{"compound": "CuAl2-type iron distannide", "method": "DFT (PBEsol)", "magnetic moment [μB per atom]": 0.47}
{"compound": "potassium hexafluoroantimonate", "space_group": "R-3, No. 148", "method": "HISS", "electron band mass [m_0]": 0.76}
{"compound": "Al2InSb3", "space_group": "Imm2, No. 44", "system": "shear strain of +2.25% between the [010] and [100] directions", "method": "r2SCAN meta-GGA", "harmonic average of the effective mass of holes over crystal directions [m_0]": 0.163, "energy difference ΔE with respect to the unstrained lattice [meV per atom]": 0.982, "σ_shear [GPa]": 0.447}
{"compound": "ZrPt6Cu", "space_group": "P4/mmm", "system": "at 8 GPa", "method": "r2SCAN meta-GGA", "cell parameter a [Å]": 3.921, "unit cell dimension c [Å]": 7.760, "density ρ [g/cm3]": 18.45, "average nearest-neighbor distance [Å]": 2.731, "d_min(Cu–first shell) [Å]": 2.718, "maximum distance from Cu to its first-shell neighbors [Å]": 2.773}
{"compound": "ZrV2MgO6", "space_group": "R3, No. 146", "system": "in the ferromagnetic phase", "method": "mBJ", "maximum atom-resolved spin moment [μB]": 1.845}
{"compound": "Pb2ZrCaO6", "space_group": "P4mm, No. 99", "method": "SCAN", "volume [Å3/atom]": 14.9}
{"compound": "V2SSe3", "space_group": "Pmm2, No. 25", "method": "PBEsol+DMFT", "maximum PM-phase persistent d-shell moment [μB]": 0.642, "largest equal-time local magnetic moment of any d shell [μB]": 1.882, "quasiparticle mass enhancement factor m*/mb": 1.651}
{"compound": "In3Ti5", "space_group": "Cmmm, No. 65", "method": "DFT (PBEsol)", "compression modulus [GPa]": 111}
{"compound": "Al6WTi", "space_group": "C2/m, No. 12", "method": "MACE-MPA-0 (machine-learned potential)", "lowest zone-center optical phonon frequency (negative if imaginary) [1/cm]": 145.1}
{"compound": "AgCuHgGeSe4", "space_group": "Ama2", "method": "PET-OMat-S (machine-learned potential)", "compression modulus [GPa]": 47}
{"compound": "HfSrGe2O6", "space_group": "F-43m, No. 216", "method": "DFT (PBEsol)", "remark": "without LO-TO splitting", "ω_max(Γ) [1/cm]": 862}
{"compound": "MgHg4Se2Te3", "space_group": "R3m, No. 160", "method": "MACE-MPA-0 (machine-learned potential)", "compression modulus [GPa]": 36}
{"compound": "C14N2H6SeO", "space_group": "P1, No. 1", "method": "r²SCAN+D3(BJ)", "ΔEf [eV atom⁻¹]": -0.02}
{"compound": "NiTiSi4", "space_group": "F222, No. 22", "system": "fixed TiNiGe4 cell", "method": "r2SCAN meta-GGA", "calculated electronic band gap [eV]": 0.00}
{"compound": "C2H6Hg", "space_group": "P21/c, No. 14", "method": "HLE17", "calculated electronic band gap [eV]": 5.10}
{"compound": "C9H8BrNO2", "space_group": "P-1, No. 2", "system": "4 GPa", "method": "r²SCAN+D3(BJ)", "remark": "doubtful: the cell isn't fully relaxed", "harmonic average of the effective mass of holes over crystal directions [m_0]": 0.913}